Simulation summary

an O-vacancy center (2 adjacent O exchanged for 2 N) near the interface in model 2 of the all-amorphous SiO2-on-InGaZnO4 heterostructure (0.4 Å into the amorphous SiO2 from interface 1) was studied in DFT-HSE06 (remark: one site in one model; one charge is only metastable; this method missed its lab check), where its Et − Ev (-1/-2), a-InGaZnO4 equals 2.84 eV.